Calculated properties

Crystal; Symmetry; System; Functional; Remark; Isotropic hyperfine constant a(²⁹Si) [MHz]; ²⁹Si dipolar hyperfine coupling T (A∥ = a_iso + 2T) [MHz]
carbon (C); No. 227; complex of substitutional Si and a C vacancy, charge +1, spin 1/2, about C2h symmetry, nucleus: Si with 6 C at 1.98 to 2.00 Å, part of the defect, 1.98 Å from the atom with the most spin; PBEsol on HSE06 geometries; the isotropic part lacks core polarization; 38.0; 0.61
elemental silicon (Si); -; Ti interstitial, charge 0, spin 1, about C3v symmetry, nucleus: Si with 4 Si at 2.35 to 2.36 Å, 4.52 Å from the atom with the most spin, mean of 3 alike; DD-PBE0 on HSE06 geometries; "the ground state is unsure; the isotropic part lacks core polarization"; 6.14; -0.14
3C-carborundum; -; Ag atom occupying a Si lattice site, 3C polytype, charge -1, spin 1, about C3v symmetry, nucleus: Si with 4 C at 1.81 to 1.90 Å, 3.8 Å from the atom with the most spin, mean of 3 alike; r²SCAN on HSE06 geometries; the isotropic part lacks core polarization; -3.85; -0.40
Si2N2O; Cmc21; Al on Si's site next to B on Si's site, charge 0, spin 1, about C1 symmetry, nucleus: Si with 1 O at 1.62 Å and 3 N at 1.66 to 1.82 Å, 3.23 Å from the atom with the most spin; r²SCAN on HSE06 geometries; the isotropic part lacks core polarization; 13.3; -0.41